With r²SCAN+rVV10 with HSE06 band edges, we obtain for a Cd-on-Ge antisite defect (CdGe) in stannite Ag2CdGeSe4 a number of unpaired spins in charge state 0 of 2, a number of unpaired spins in charge state -1 of 1 and a number of unpaired spins in charge state -2 of 0.00.